First-principles data

We ran DFT-r2SCAN on BaMn7O12 (space group Im-3) and found that its magnetic moment is 1.35 μB per atom.